formula	symmetry	method	result
ordered In0.5Ga0.5Bi	P-4m2, No. 115	TASK	N(E) within ~0.2 eV of E_F 0.028 states/eV per atom
HfZrMoZn	P4mm	vdW-DF3-opt2	N(E) within ~0.2 eV of E_F 0.882 states/eV per atom; avg. Fermi velocity v_F 3.719 10⁵ m/s